Task: estimate the r²SCAN+rVV10 result for a surface Mo atom (bonded to 10 Mo, and to 2 Cl of the adsorbate; 0.2 Å above the adsorbate-free surface's top heavy atom) beside the adsorbed product of the step WCl4* → WCl3* + Cl* (earlier: WCl5 dissociates at its bond to Cl) on adsorbate-free Mo (110) facet (coverage 0.89 × 10¹⁴ cm⁻²) (remark: the product may have lower forms).
Answer: shortest bond length Mo-Mo 2.65 Å, longest bond length Mo-Mo 3.22 Å, shortest bond length Mo-Cl (to the adsorbate) 2.60 Å and longest bond length Mo-Cl (to the adsorbate) 2.68 Å

Task: estimate the LAK on r²SCAN geometries result for an O atom (bonded to 2 In and 1 Ga; 3.25 Å from the defect) at an O vacancy (charge +2; the missing O was bonded to 3 In and 1 Ga; nearest metals In at 2.2 Å, In at 2.3 Å, Ga at 2.3 Å, In at 2.7 Å and In at 3.4 Å) in InGaZnO4 quenched into the amorphous state at 270 K ps⁻¹ (remark: such values missed their lab check; a learned potential made the glass; the structure isn't a minimum in HSE06; the sign means little, as η is near 1).
Answer: quadrupole coupling C_Q of ¹⁷O 3.38 MHz